DFT results

Calculations on the (010) surface of LiInSe2 (lithium indium diselenide) (space group Pna21, orthorhombic) (slab thickness = 12.8 Å) with DFT (PBE) yield an E_vac − E_VBM of 6.0 eV. With PBE+D3(BJ), we obtain for an arsenic dopant on a sulfur site in molybdenite (molybdenum disulfide) (space group P63/mmc, hexagonal) (+2% equibiaxial strain parallel to (0001), As doping level 25%) a lattice constant a of 3.211 Å, a doped-site bond distance d_avg, averaged over the 3 nearest neighbours of 2.603 Å and a relative change in mean atomic volume of 0.003 %. Calculations on K4ZnAs2(11-20) surface (space group R-3m, rhombohedral) (slab thickness = 14.2 Å) with RPBE yield an E_vac − E_VBM of 2.8 eV. Calculations on ZrSn3O8 (space group R-3) with DFT (PBEsol) yield a volume of 11 Å3/atom.